GW (G0W0@PBE) predicts that half-Heusler SnPdZr has a calculated VBM–CBM gap of 0.73 eV.
GGA-PBE gives B2 PtAl an electronic DOS in a window of about ±0.2 eV centered on the Fermi energy of 0.341 states/eV per atom.